Q: What does WC give for Mn substituting for Si in thortveitite (Sc2Si2O7) in C2/m (1 in 6)?
A: The theoretical ε(lowest unoccupied) − ε(highest occupied) is 0.748 eV.

Q: What does HSE06 give for an Au_Hg center in rhombohedral HgK2GeI6 in #146 (on 1 of 4 sublattice sites)?
A: The theoretical ε(lowest unoccupied) − ε(highest occupied) is 0.000 eV.

Task: estimate the HSE06 result for a freestanding sheet of Hf3Se2.
Answer: theoretical ε(lowest unoccupied) − ε(highest occupied) 0.000 eV

Task: estimate the HSE06 result for trigonal Sn3Ge12Si in #156.
Answer: theoretical ε(lowest unoccupied) − ε(highest occupied) 0.071 eV

Task: estimate the vdW-DF2 result for a neutral V_Bi center in rhombohedral BiGaMg2O6 in #146 (40-atom supercell).
Answer: theoretical ε(lowest unoccupied) − ε(highest occupied) 0.046 eV

Q: What does PBEsol give for Cl substituting for O (4-fold site) in NaNdTiO4 in P4/nmm (6.25% Cl)?
A: The theoretical ε(lowest unoccupied) − ε(highest occupied) is 0.000 eV.

Task: estimate the evGW@r²SCAN result for lithium niobite (NbLiO2).
Answer: theoretical ε(lowest unoccupied) − ε(highest occupied) 2.728 eV

Q: What does r2SCAN give for a neutral Br_Na center (site 2 of 2) in rhombohedral YNa2CsBr6 in #146 (30-atom supercell)?
A: The theoretical ε(lowest unoccupied) − ε(highest occupied) is 1.646 eV.

Q: What does HISS give for a Ge_As center in orthorhombic SnMgPAs in #24 (on 1 of 8 sublattice sites)?
A: The theoretical ε(lowest unoccupied) − ε(highest occupied) is 0.854 eV, the net spin magnetization integrated over the cell is 1 μ_B and the largest local magnetic moment (spin contribution) is 0.354 μ_B.

Task: estimate the DD-RSH-CAM result for As substituting for C (site 3 of 3) in AgC4N3 in Ima2 (1 in 32).
Answer: theoretical ε(lowest unoccupied) − ε(highest occupied) 2.891 eV, net spin magnetization integrated over the cell 1 μ_B and largest local magnetic moment (spin contribution) 0.623 μ_B

Task: estimate the PBEsol result for monoclinic Ga2In4PAs5 in #6.
Answer: theoretical ε(lowest unoccupied) − ε(highest occupied) 0.000 eV

Q: What does SCAN+rVV10 give for a neutral P vacancy (site 3 of 3) in In7NP6 in Imm2 (28-atom cell)?
A: The theoretical ε(lowest unoccupied) − ε(highest occupied) is 0.000 eV.

Task: estimate the HSE06 result for a neutral V_As center (site 4 of 4) in monoclinic Ga8PAs4Sb3 in #8 (32-atom supercell).
Answer: theoretical ε(lowest unoccupied) − ε(highest occupied) 0.000 eV

Task: estimate the PBEsol result for a Li_Hg center (site 2 of 2) in trigonal HgCdTe2 in #156 (on 1 of 8 sublattice sites).
Answer: theoretical ε(lowest unoccupied) − ε(highest occupied) 0.000 eV

Q: What does optB88-vdW give for cubic AlIrRuZr in #216?
A: The theoretical ε(lowest unoccupied) − ε(highest occupied) is 0.060 eV.

Q: What does r2SCAN give for tetragonal PbY7N8 in #123 (dopants on mutually distant sites)?
A: The theoretical ε(lowest unoccupied) − ε(highest occupied) is 0.000 eV.

Q: What does r²SCAN+D3(BJ)-ATM give for a Sb_S center (site 2 of 4) in wurtz-kesterite ZnAg2SiS4 (on 1 of 16 sublattice sites)?
A: The theoretical ε(lowest unoccupied) − ε(highest occupied) is 0.605 eV.

Task: estimate the PBE0 result for a Ca_Ti center in tetragonal TiSrO3 in #140 (on 1 of 8 sublattice sites) (remark: doubtful: the cell isn't fully relaxed).
Answer: theoretical ε(lowest unoccupied) − ε(highest occupied) 0.000 eV, net spin magnetization integrated over the cell 2 μ_B and largest local magnetic moment (spin contribution) 0.345 μ_B

Task: estimate the r²SCAN0 result for triclinic Ni3PdTiZrHfAs4 in #1.
Answer: theoretical ε(lowest unoccupied) − ε(highest occupied) 0.042 eV

Q: What does HSE06 give for trigonal MoSTe in #156?
A: The theoretical ε(lowest unoccupied) − ε(highest occupied) is 0.111 eV.

Q: What does PBEsol give for a neutral Sb_B center in trigonal GaBPSb in #156 (36-atom supercell)?
A: The theoretical ε(lowest unoccupied) − ε(highest occupied) is 0.000 eV.

Task: estimate the r2SCAN result for a neutral Te-on-Br antisite in a sheet of RhTeBr (36-atom cell).
Answer: theoretical ε(lowest unoccupied) − ε(highest occupied) 0.000 eV

Q: What does HSE06 give for rhombohedral Ga8PAs7 in #146?
A: The theoretical ε(lowest unoccupied) − ε(highest occupied) is 0.151 eV.

Task: estimate the r2SCAN result for a Nb_Si center (site 2 of 3) in open-framework Si (Si24) (on 1 of 36 sublattice sites).
Answer: theoretical ε(lowest unoccupied) − ε(highest occupied) 0.097 eV